| compound | system | theory | remark | result |
|---|---|---|---|---|
| O vacancy in amorphous In–Ga–O with a cation ratio In:Ga of 3:1 | Fermi energy at EC, chemical potential set by ½O2 | HSE06 (relaxed in HSE06) | a learned potential made the glass; not checked against measurements | std. dev. over samples of E_f at the most stable site, charge +2 0.25 eV; std. dev. over samples of E_f at the most stable site, charge 0 0.12 eV |
| interstitial H in amorphous In-Zn-O with an In/Zn atomic ratio of 2/1 | Fermi energy at EC, chemical potential set by ½H2 | DD-PBE0 | a learned potential made the glass; not checked against measurements | std. dev. over samples of E_f at the most stable site, charge +1 0.20 eV; standard deviation among samples of the energy of formation at the energetically most favourable site for charge -1, considering only hydridic H at charge -1 0.19 eV |